DFT results

Q: What does r²SCAN+rVV10 give for a Si atom (bonded to 3 H and N, and to O of the surface) of intact adsorbed SiH3(NMe2) on pristine am-InGaZnO4 surface (coverage 0.86 per nm²) (remark: one small patch, and a learned potential made the glass; at best metastable, as a reacted form is lower)?
A: The distance from Si to its nearest bonded H neighbour is 1.49 Å, the d_max(Si–H) is 1.61 Å, the silicon–nitrogen bond length is 1.93 Å, the bond length between adsorbate Si and surface O is 1.80 Å and the height relative to the topmost heavy atom of the surface before adsorption is 0.5 Å.

Q: What does r²SCAN+rVV10 give for a Si atom (bonded to 3 H) of intact adsorbed SiH2 on H–Si(100)(2×1) with one Si–H bond per dimer atom (coverage 0.85 per nm²) (remark: at best metastable, as a reacted form is lower)?
A: The distance from Si to its nearest bonded H neighbour is 1.52 Å, the d_max(Si–H) is 1.63 Å and the height relative to the topmost heavy atom of the surface before adsorption is 2.1 Å.

Q: What does r²SCAN+rVV10 give for a Si atom (in ClH7HfN3Si; bonded to 2 H, 2 N and Cl) of the adsorbed product of the step Hf-N-H* + SiH2Cl2 → Hf-N-SiH2Cl* + HCl (earlier: HfCl4 binds at N-H and loses Cl as HCl, then NH3 replaces the grafted group's Cl with NH2, releasing HCl (three times)) on β-Si3N4(0001) termination carrying 6.0 NH2 + 6.0 NH per nm² (coverage 0.67 per nm²) (remark: the product may have lower forms)?
A: The distance from Si to its nearest bonded H neighbour is 1.48 Å, the d_max(Si–H) is 1.49 Å, the distance from Si to its nearest bonded N neighbour is 1.72 Å, the d_max(Si–N) is 1.98 Å, the silicon–chlorine bond length is 2.36 Å and the height relative to the topmost heavy atom of the surface before adsorption is 3.0 Å.

Q: What does r²SCAN+rVV10 give for a Si atom (bonded to 3 H and N) of intact adsorbed SiH3(NEt2) on clean CoSi2(111) surface with Si–Co–Si trilayer termination (coverage 0.91 per nm²) (remark: at best metastable, as a reacted form is lower)?
A: The distance from Si to its nearest bonded H neighbour is 1.47 Å, the d_max(Si–H) is 1.48 Å, the silicon–nitrogen bond length is 1.82 Å and the height relative to the topmost heavy atom of the surface before adsorption is 2.9 Å.

Task: estimate the r²SCAN+rVV10 result for a Si atom (in SiH3; bonded to 3 H, and to O of the surface) of reacted trisilylamine (split into SiH3 (on O) and H6NSi2 (on Zr)) on bare monoclinic-phase ZrO2 (-111) substrate (coverage 0.75 per nm²) (remark: other products may be lower).
Answer: distance from Si to its nearest bonded H neighbour 1.48 Å, d_max(Si–H) 1.49 Å, bond length between adsorbate Si and surface O 1.64 Å and height relative to the topmost heavy atom of the surface before adsorption 1.5 Å

Q: What does r²SCAN+rVV10 give for a Si atom (bonded to 2 H and 2 I) of intact adsorbed SiH2I2 on Mo(110) with half a monolayer of O adsorbed at three-fold hollows in a (2×1) pattern (coverage 0.89 per nm²) (remark: at best metastable, as a reacted form is lower)?
A: The distance from Si to its nearest bonded H neighbour is 1.47 Å, the d_max(Si–H) is 1.48 Å, the distance from Si to its nearest bonded I neighbour is 2.44 Å, the d_max(Si–I) is 2.48 Å and the height relative to the topmost heavy atom of the surface before adsorption is 2.9 Å.

Q: What does r²SCAN+rVV10 give for a Si atom (bonded to 2 H, and to 3 Cu of the surface) of intact adsorbed Si3H8 on bare Cu(111) (coverage 1.14 per nm²) (remark: partly dissociated, with a bond stretched by over 18%)?
A: The distance from Si to its nearest bonded H neighbour is 1.49 Å, the d_max(Si–H) is 1.60 Å, the minimum adsorbate–substrate bond length d(Si–Cu) is 2.28 Å, the longest Si–Cu bond length to the surface is 2.33 Å and the height relative to the topmost heavy atom of the surface before adsorption is 1.8 Å.

Task: estimate the r²SCAN+rVV10 result for a Si atom (in SiH2; bonded to 2 H, and to 3 O of the surface) of reacted SiH2Cl2 (split into SiH2 (on O) and 2 × Cl (on Al)) on clean α-Al2O3(0001) surface (coverage 0.73 per nm²) (remark: other products may be lower).
Answer: distance from Si to its nearest bonded H neighbour 1.47 Å, d_max(Si–H) 1.49 Å, minimum adsorbate–substrate bond length d(Si–O) 1.70 Å, longest Si–O bond length to the surface 2.00 Å and height relative to the topmost heavy atom of the surface before adsorption 1.1 Å

Task: estimate the r²SCAN+rVV10 result for a Si atom (bonded to 3 H, and to 2 Ni of the surface; one of 2 alike) of intact adsorbed Si2H6 on pristine (010) facet of Pnma NiSi (smallest lattice constant b) (coverage 0.89 per nm²) (remark: the thin slab distorts; the surface is metastable, as it has a lower form; at best metastable, as a reacted form is lower).
Answer: distance from Si to its nearest bonded H neighbour 1.49 Å, d_max(Si–H) 1.63 Å, minimum adsorbate–substrate bond length d(Si–Ni) 2.30 Å, longest Si–Ni bond length to the surface 2.34 Å and height relative to the topmost heavy atom of the surface before adsorption 2.1 Å

Task: estimate the r²SCAN+rVV10 result for a Si atom (bonded to 3 H and N, and to 2 W of the surface) of intact adsorbed trisilylamine on bare W(110) (coverage 0.88 per nm²) (remark: partly dissociated, with a bond stretched by over 18%; at best metastable, as a reacted form is lower).
Answer: distance from Si to its nearest bonded H neighbour 1.48 Å, d_max(Si–H) 1.70 Å, silicon–nitrogen bond length 1.83 Å, bond length between adsorbate Si and surface W 2.57 Å and height relative to the topmost heavy atom of the surface before adsorption 2.0 Å

Q: What does r²SCAN+rVV10 give for a Si atom (in H3OSi; bonded to 2 H and O, and to O of the surface) of the adsorbed product of the step O-SiH2I* + H2O → O-SiH2(OH)* + HI (earlier: SiH2I2 binds at O-H and loses I as HI) on amorphous SiO2 surface at a coverage of 4.1 OH per nm² (coverage 0.69 per nm²) (remark: one small patch, and a learned potential made the glass; the surface is metastable, as it has a lower form; the product may have lower forms)?
A: The distance from Si to its nearest bonded H neighbour is 1.47 Å, the d_max(Si–H) is 1.48 Å, the silicon–oxygen bond length is 1.64 Å, the bond length between adsorbate Si and surface O is 1.64 Å and the height relative to the topmost heavy atom of the surface before adsorption is 0.9 Å.